First-principles data

- Ni2Al3 [P-3m1, no. 164], substitutional Bi impurity at the Ni site (Bi_Ni), rich limits from the elemental reference phases or the onset of spontaneous vacancy formation, neglecting secondary compound phases: optB86b-vdW on r²SCAN geometries (remark: not checked against measurements) dissolution energy of Bi from bulk Bi (Ni-rich) 4.58 eV, dissolution energy of Bi from bulk Bi (Al-rich) 3.04 eV
- Ti5Si3 [P63/mcm, no. 193], Ge at an interstitial site (Ge_i): optB86b-vdW on r²SCAN geometries (remark: not checked against measurements; it pushes an atom of Si off its site) dissolution energy of Ge, referenced to bulk Ge -0.31 eV
- TaB2 [P6/mmm, no. 191], substitutional Pd impurity at the B site (Pd_B): DFT-r2SCAN (remark: not checked against measurements; the ideal crystal is unstable in this method) defect formation energy of dissolved Pd, chemical potentials fixed by bulk Pd and bulk B 1.93 eV
- HfB2 [P6/mmm], interstitial Nb: RPBE on r²SCAN geometries (remark: not checked against measurements; may not be converged with the cell's size; it pushes an atom of B off its site) dissolution energy of Nb, referenced to bulk Nb 13.71 eV
- Ni2Si [Pnma], Mo on Ni's site, the lowest of the inequivalent sites, rich limits set by the pure elements or spontaneous vacancies, ignoring other compounds: RPBE on r²SCAN geometries (remark: not checked against measurements) dissolution energy of Mo from bulk Mo (Ni-rich) 0.83 eV, dissolution energy of Mo from bulk Mo (Si-rich) 0.06 eV
- OsAl [Pm-3m, no. 221], substitutional Re impurity at the Al site (Re_Al), rich limits from the elemental reference phases or the onset of spontaneous vacancy formation, neglecting secondary compound phases: RPBE on r²SCAN geometries (remark: not checked against measurements) dissolution energy of Re from bulk Re (Os-rich) 0.18 eV, dissolution energy of Re from bulk Re (Al-rich) 0.91 eV
- Ti3SiC2 [P63/mmc, no. 194], substitutional Hf impurity at the Ti site (Hf_Ti), energetically preferred site among the inequivalent ones: optB86b-vdW on r²SCAN geometries (remark: not checked against measurements) defect formation energy of dissolved Hf, chemical potentials fixed by bulk Hf and bulk Ti 0.26 eV
- amorphous organosilicate dielectric (SiCOH) containing one -CH3 group per silicon atom (simulated as Si22C22O33H66), one Kr atom, most stable location in one simulation box, center-to-nearest-atom distance in undisturbed glass: 2.41 Å, shortest contact: Kr···H 2.82 Å: PBE0-D3(BJ) on r²SCAN+rVV10 geometries (remark: not checked against measurements; the glass is a bond-switching model) solution energy E_sol (gas-phase reference, negative = bound) -0.15 eV
- Ta4N3 [I4/mmm], Pd on Ta's site, vacancy-ordered rock-salt structure, the lowest of the inequivalent sites: DFT-r2SCAN (remark: not checked against measurements; the ideal crystal is unstable in this method) defect formation energy of dissolved Pd, chemical potentials fixed by bulk Pd and bulk Ta 1.64 eV
- an extra In atom in amorphous Ru46W28N26, relaxed from the largest voids, mean over sites: RPBE on r²SCAN geometries (remark: not checked against measurements; a learned potential made the glass; an estimate, as the glass settled further at some sites) dissolution energy relative to bulk In 1.08 eV
- TiSi [Pnma, no. 62], substitutional Mn impurity at the Si site (Mn_Si): PBEsol on r²SCAN geometries (remark: not checked against measurements) defect formation energy of dissolved Mn, chemical potentials fixed by bulk Mn and bulk Si 2.12 eV
- an extra Zn atom in amorphous MgSiO3, charge +2, Fermi level at mid-gap, mean over cells' lowest sites: DFT-r2SCAN (remark: not checked against measurements; a learned potential made the glass) dissolution energy relative to bulk Zn -0.22 eV, solution energy relative to a free Zn atom -1.70 eV